Calculated properties

Task: estimate the DFT-LDA result for Co substituting for Ni in MgTiNi2Sb2 [I-42d] (1 in 8) (remark: doubtful: it includes the strain energy of another functional's geometry).
Answer: substitution energy 0.44 eV

Task: estimate the r2SCAN meta-GGA result for indium incorporated on the zinc sublattice (next to 2 Se and 2 Te) in Zn4SSe2Te [Amm2, No. 38] (1 in 16).
Answer: substitution energy 1.77 eV

Q: What does DFT-LDA give for selenium incorporated on the tellurium sublattice in Ca2TeCl2 [P-3m1, No. 164] (1 in 6) (remark: doubtful: it includes the strain energy of another functional's geometry)?
A: The substitution energy is -0.11 eV.

Q: What does DFT (PBEsol) give for Rb substituting for K in KH3O2 [P21/c] (1 in 8) (remark: doubtful: the cell isn't fully relaxed)?
A: The substitution energy is 0.10 eV.

Q: What does vdW-DF-cx give for La substituting for Sr in SrNbNO2 [P4mm] (1 in 8) (remark: doubtful: it includes the strain energy of another functional's geometry)?
A: The substitution energy is -0.89 eV.

Task: estimate the r2SCAN meta-GGA result for cadmium incorporated on the indium sublattice (next to 1 As and 3 P) in GaIn2P2As [Cm, No. 8] (1 in 12).
Answer: substitution energy 1.05 eV

Task: estimate the vdW-DF3-opt1 result for Br substituting for I in Cu2HgI4 [P-42m] (1 in 16) (remark: doubtful: it includes the strain energy of another functional's geometry).
Answer: substitution energy -0.12 eV

Task: estimate the HSE06 hybrid DFT result for fluorine incorporated on the oxygen sublattice in AlZn2AgO4 [I-42m, No. 121] (1 in 20) (remark: doubtful: it includes the strain energy of another functional's geometry).
Answer: substitution energy 0.04 eV